{"compound": "ScRh3", "space_group": "#139", "method": "HSE06", "computed E_gap [eV]": 0.00}
{"compound": "PdZr2Te4", "space_group": "#12", "method": "r²SCAN+rVV10", "tellurium 5p occupation number per atom": 4.3, "tellurium 5p band centre (filled states only, Fermi level at zero) [eV]": -3.44}